{"compound": "BaZrO₃ (barium zirconium oxide)", "space_group": "Pm-3m, cubic", "system": "cubic perovskite, uniaxial tension along [111], lateral stresses relaxed", "method": "DFT (r2SCAN)", "remark": "past the first instability in r2SCAN", "transverse strain ε_[1-10] under an applied tensile strain of 52.5% [%]": -7.1, "transverse strain ε_[1-10] under an applied tensile strain of 55% [%]": -7.3, "transverse strain ε_[1-10] under an applied tensile strain of 57.5% [%]": -7.4}